Simulation summary

transition-state theory on optB88-vdW//r2SCAN+rVV10 run on clean TiN(100) surface, reaction [C4H9S]* + NiCp2 → C5H5* + [C4H9S]Ni(C5H5) (NiCp2 = bis(cyclopentadienyl)nickel) at a full inhibitor layer of butanethiol (bound by BuSH → C4H9S* + ½ H2; 5.6 per nm²), 1.78 nm² cell, gas at 10 Pa (remark: not checked against measurements; from a constrained structure, not a true saddle; the reference layer relaxed to a lower form; with estimated vibrations) finished: Arrhenius activation energy for reaction from the adsorbed state (250 °C) = 5.40 eV, lg(k/s⁻¹) for the reaction starting from the adsorbed state, 250 °C = -39.1, log10 of the reactive sticking coefficient at 250 °C = -51.7
transition-state theory on rev-vdW-DF2//r2SCAN+rVV10 run on a-HfO2 with an OH site density of 6.7 sites/nm², reaction O-H* + Hf(OiPr)4 → O-Hf(OiPr)3* + iPrOH (Hf(OiPr)4 = tetraisopropoxohafnium) at a full inhibitor layer of bis(dimethylamino)dimethylsilane (bound by SiMe2(NMe2)2 + H* → SiC4H12N* + C2H7N; 1.7 per nm²), 1.19 nm² cell, gas at 10 Pa (remark: not checked against measurements; a surface atom is drawn up, over an unknown barrier; from a constrained structure, not a true saddle; one patch of a glass that a learned potential made; the top may be a constrained point on the way into the layer; with estimated vibrations) finished: log10 of the reverse rate constant in s⁻¹ at 250 °C = 9.4, log10 of the reactive sticking coefficient at 250 °C = -13.7
transition-state theory on optB88-vdW//r2SCAN+rVV10 run on clean W(110) surface, MoCl5 adsorbed on a full inhibitor layer of aniline (bound by aniline → C6H6N* + ½ H2; 2.7 per nm²), 1.48 nm² cell, gas at 10 Pa (remark: not checked against measurements; the inhibitors move aside, over an unknown barrier; with estimated vibrations) finished: log₁₀ of the equilibrium fractional surface coverage of the undissociated molecule at 400 °C, reactions excluded = 0.0
r2SCAN+rVV10 run on 0.25 ML O(hcp)/Ru(0001) in the (2×2) phase, tetrakis(dimethylamido)hafnium adsorbed on a full inhibitor layer of aniline (bound by aniline → C6H6N* + ½ H2; 4.0 per nm²), 1.76 nm² cell finished: shortest hafnium–hydrogen distance, from the molecule to an inhibitor = 3.23 angstrom, z(Hf, precursor) − z(top heavy atom, undisturbed layer) = 3.2 angstrom, net molecular charge in the adsorbed state (Bader partitioning) = 0.01 e